In4N2PSb in Amm2, Sn-on-Sb substitution, 1 in 4 by DFT (r2SCAN) → density of states within about 0.4 eV of the Fermi level 0.138 states/eV per atom
Ti5Sn3 in P63/mcm by HISS → density of states within about 0.4 eV of the Fermi level 0.446 states/eV per atom
BaIn3Bi in I4mm, (100) surface, 7.3 Å film by DFT (r2SCAN) (remark: doubtful: the cells may differ in a second way, such as a distortion that only some of them made, so their differences needn't come from the stated change) → surface energy 0.41 J/m²
(110)-oriented intermetallic RhCo4Al5 surface in P4/mmm, 8.1 Å film by DFT (r2SCAN) → surface energy 2.32 J/m²
Hf2SnS5Se in Cm, 2D form, 1 layer by HSE06+D3(BJ) → calculated band gap 1.58 eV
HfPo in P63/mmc, (11-20) surface, 9.3 Å film by r2SCAN+SOC → work function 3.61 eV
(101)-oriented intermetallic Ti2Co2Pd surface in P4/mbm, 5.3 Å film by DFT-PBEsol → work function 3.96 eV
intermetallic Pd2AuAgSn4 in P2/m, neutral Au on the Pd site (next to 2 Au and 6 Sn), 32-atom cell by hybrid DFT (HSE06) → density of states within about 0.4 eV of the Fermi level 0.293 states/eV per atom
intermetallic Fe2IrAl3 in P4/mmm by hybrid DFT (HSE06) (remark: doubtful: it includes the strain energy of another functional's geometry) → formation energy -0.39 eV per atom
Y2CI2 in P-3m1 by rVV10 → volume 27.4 Å³ per atom
barium titanium oxide (Ba3Ti2O6) in I4/mmm, Sn-on-Ti substitution, 1 in 6 by vdW-DF2 (remark: doubtful: it includes the strain energy of another functional's geometry) → substitution energy 3.48 eV
ordered In0.3Ga0.3Al0.4P0.6Sb0.4 in Cm by DFT (r2SCAN) → mean distance from In to its 4 nearest neighbours 2.631 Å, mean distance from Ga to its 4 nearest neighbours 2.486 Å
MnPtSe2S2 in P2/m by DFT (LDA) (remark: not the ground state; doubtful: it includes the strain energy of another functional's geometry) → formation energy -0.41 eV per atom
BaB2VO6 in R-3, Zn-on-B substitution, 1 in 8 by hybrid DFT (HSE06) (remark: doubtful) → calculated widest gap near the Fermi level 1.865 eV
intermetallic WCo2Ga in P4/mmm by hybrid DFT (HSE06) → density of states within about 0.4 eV of the Fermi level 0.255 states/eV per atom
anatase TiO2 in I41/amd, La substituting for Ti, 1 in 10 by DFT (r2SCAN) → lattice constant a 3.821 Å, lattice constant c 10.08 Å, mean distance from the doped site to its 6 nearest neighbours 2.316 Å, change in volume per atom 7.590 %